First-principles data

Formula	Space group	Case	Method	Remark	Volume [Å³ per atom]
Cs2La2SSe3	P3m1	-	OFR2	-	34
SrBa	Cmmm	-	LDA	-	51
GaRhSr₂N	P4/mmm	-	optPBE-vdW	-	23
CaSnPbTe3	Imm2	-	PBEsol	doubtful: it relaxed to a cell whose proportions differ from the given one's by over 8%	32
Mg₄Ca₂SSe₅	P-1	-	r²SCAN	-	22
B₄N₂PAs	R3m	-1% uniaxial strain along [0001]	PET-MAD-S 1.6 (machine-learned potential)	-	9
Hg₄CdMg₂S₇	R3m	+1.5% biaxial strain in the (0001) plane	r²SCAN	-	25
GaAuMg₄	I422	-	HSE06	-	20
Zn₄Cu₂Au₄ZrHf	C2/m	-	PBEsol	-	16
BiSnInAu₃	R3	-	PBEsol	-	23
La2Rh2Ag	P2/m	-2.4% biaxial strain in the (001) plane	HSE06	-	23
ZnPt₂Rh	P4/mmm	-	optB88-vdW	-	15